BaYZrPdAu [I4/mmm] by r2SCAN meta-GGA -> volume 29.6 Å³ per atom
In3 Sc1 Se6 [P3m1, No. 156] by r²SCAN+rVV10 -> formation energy -0.97 eV per atom